Calculated properties

amorphous SiO₂ with a free OH density of 1.4 nm⁻², etch step (*O)2SiF2 + HF(g) + H2O(g) → (*O)SiF3 + *OH + H2O(g) (HF breaking the Si-O back bond, with H2O as the proton's relay; once the site has reacted with 1 HF), at the Si atom initially bonded to two F (1.58, 1.58 Å) and two O (1.59, 1.60 Å), 1.60 Å bond cleaved, 1.45 nm² surface cell by RPBE//r²SCAN+rVV10 (remark: not checked against measurements; a better way to the gas may need less; one patch of a glass that a learned potential made; one site of one small amorphous model; the surface is metastable, as it has a lower form) => desorption energy of the gaseous product 0.62 eV
β-Si₃N₄(0001) substrate with reactive-site densities of 6.0 NH₂/nm² and 6.0 NH/nm², reaction N-H* + Sb(NMe2)3 → N-Sb(NMe2)2* + HNMe2 (first ligand exchange), 1.50 nm² surface cell by ωB97M-V//r²SCAN+rVV10 with a CCSD(T) cluster correction (remark: not checked against measurements; includes a rearrangement after desorption) => desorption energy of the gaseous product -0.51 eV